DFT results

Formula, Space group, Case, Functional, Remark, Result
4H-SiC (P63mc) with Tl on 2.78% of the Si sites (1.3×10²¹ cm⁻³), -, "periodic array of neutral dopants, site beside 4 C (hexagonal), at the undoped r2SCAN lattice, site symmetry 3m, no spin-orbit coupling", TASK on r2SCAN geometries, not checked against measurements, calculated intrinsic band gap of the host material 2.955 eV
amorphous oxide with a metal composition of In:Ga:Zn = 2:1:3, -, "Zn atom (bonded to 4 O; 3.65 Å from the defect) at an O vacancy holding one H (charge +1; as H on metal; the missing O was bonded to 1 In and 2 Zn; nearest metals Zn at 1.8 Å, In at 2.0 Å, Zn at 2.6 Å, Zn at 3.4 Å and Zn at 3.4 Å)", HSE06 on r2SCAN geometries, such values missed their lab check; a learned potential made the glass, nuclear quadrupole coupling constant C_Q of ⁶⁷Zn -24.3 MHz
process HF + Si(OH)3(Si(GeH3)3) → SiF(OH)3 + SiH(GeH3)3 in the aqueous phase, -, "un-ionized molecules at 1 M in pure water, without explicit solvation", LC-ωPBE-D3(BJ)/SMD//B3LYP-D4, checked against only a few measurements; the continuum hydrates HF too weakly, reaction free energy at 25 °C -131.8 kJ mol⁻¹
theta-aluminum(III) oxide, -, "(Ga_Al + H_i) complex, charge -1, C1 symmetry, local vibrational mode: the highest of 3, an asymmetric Al-H-Al stretch", DFT-r2SCAN, -, fraction of the mode's kinetic energy localized on the defect's H atom 0.98
Ru(0001) (clean surface), -, "C atom (bonded to 3 H and C; one of 3 alike) of intact adsorbed dicobalt hexacarbonyl tert-butylacetylene, at a coverage of 0.63/nm²", r2SCAN ΔSCF on r2SCAN+rVV10 geometries, "not checked against measurements; partly dissociated, with a bond stretched by over 18%", "initial-state part of the C 1s shift (relative to C bonded to 3 H and C in gaseous CCTBA, after adding the adsorbate-free surface's work function) 0.05 eV"
one extra Mn atom in organosilicate glass (SiCOH) with a 1:1 methyl:Si ratio, -, "net charge 0, mean of per-cell minimum-energy sites", DFT-r2SCAN, not checked against measurements; the glass is a bond-switching model, formation energy in the Mn-rich limit (bulk Mn reference) 2.19 eV; solution energy (atomic Mn reference) -1.03 eV
In2O3 with an amorphous structure, -, "In atom (bonded to 6 O; 3.93 Å from the defect) at interstitial H (charge -1; as a hydroxyl; nearest metals In at 2.7 Å, In at 2.8 Å, In at 2.9 Å, In at 3.2 Å and In at 3.7 Å)", HSE06 on r2SCAN geometries, "such values missed their lab check, which had only other elements; a learned potential made the glass; metals trap two of the electrons, and in HSE06 such forms are almost never as stable as charge +1", indium-115 quadrupolar coupling C_Q 177 MHz
ZnTe, F-43m, "B on Zn's site, charge +1, no free-carrier scattering, 1e20 defects/cm³", HSE06 (partly with r2SCAN force constants) + T-matrix and Boltzmann transport, the same calculation in r2SCAN missed its lab check on dopants that give free carriers, mean phonon-defect scattering rate at 0.5 THz (mass perturbation only) 0.017 ns⁻¹; mean phonon-defect scattering rate at 1 THz (mass perturbation only) 0.37 ns⁻¹; mean phonon-defect scattering rate at 1.5 THz (mass perturbation only) 4.1 ns⁻¹; mean phonon-defect scattering rate at 2 THz (mass perturbation only) 20 ns⁻¹
a 5-layer stack of InSe in AbbA BccB AbbA CaaC AbbA stacking, -, "sites lettered from the bottom, anions in capitals", optB86b-vdW, not checked against measurements, calculated VBM–CBM gap 0.6 eV
anatase TiO2 with 1 In for Ti and 1 V for Ti in 16 formula units, -, "lowest arrangement found, stress-free, space group P1", r2SCAN+rVV10, not checked against measurements, greatest distance of any O atom from its ideal site 0.38 Å
PH3 adsorbate on Cl-modified α-cristobalite SiO2(101) (Cl: 4.9 nm⁻²), -, "molecular adsorbate, areal density 0.61 nm⁻²", r2SCAN+rVV10, -, "total Bader charge summed over the adsorbate atoms, net of nuclear charge 0.01 e; VL shift upon adsorption -0.09 eV"
rutile TiO2, P42/mnm, "Ga on Ti's site, net spin 1 μB at charge 0 and 0 μB at charge -1", DFT-HSE06, depends on the cell's size; the host also self-traps holes; such energies were too low in their lab check, vertical absorption energy for exciting a valence band electron to the defect at charge 0 1.74 eV
CH3N(CH3)CH2CHNCH3(ads) → CH3N(CH3)CH2CHNCH2(ads) + H(ads) on Al-terminated NiAl(100), -, -, rev-vdW-DF2, -, carbon-hydrogen distance in the activated complex (bond being broken) 1.75 Å; magnitude of the imaginary frequency at the transition state in the rigid-slab approximation 419 cm-1; Bader charge on the adsorbate in the transition state (net) -1.77 e; zero-point energy contribution to the forward activation barrier -0.15 eV
"oxygen-substituted layered hexagonal AlN, held flat, with O on 6.25% of anion sites and charge-compensating vacancies on 2.08% of cation sites", -, "clamped to the wurtzite phase's (0001) plane at +2% biaxial strain, Al47N45O3 cell", r2SCAN+rVV10, not checked against measurements, energy referenced to the wurtzite film 260.4 meV per formula unit
amorphous oxide with a metal composition of In:Ga:Zn = 1:3:6, -, "Zn atom (bonded to 4 O; 2.65 Å from the defect) at interstitial H (charge +1; as a hydroxyl; nearest metals Zn at 2.3 Å, Zn at 2.4 Å, Ga at 2.5 Å, Zn at 2.6 Å and Ga at 2.7 Å)", DFT-r2SCAN, "not checked against measurements; a learned potential made the glass; without the cell's charged background, about 0.2 eV higher per unit of positive charge; with the core hole its sign may differ", "ΔE_B(Zn 1s, initial state) with respect to the pristine-film Zn average -0.17 eV; initial-state Zn 1s core-level shift (CLS) from the same atom's binding energy in the pristine structure 0.12 eV"
V_S–Cl complex near the a-HfO2/1L-WS2 interface, -, "1.5 Å from interface 1, on the WS2 monolayer side", HSE06+D3(BJ), one site in one model; its depth differs with its charge; this method missed its lab check, "Fermi contact coupling of 183W at the atom carrying the most spin, charge state -2 -4.7 MHz"